Formula	Space group	Case	Functional	Calculated energy gap [eV]
AuCu5Br6	P3m1	-	r2SCAN+D3(BJ)	0.44
Ni4SiGe3	P21/m	+0.8% biaxial strain in the (010) plane	DFT (LDA)	0.00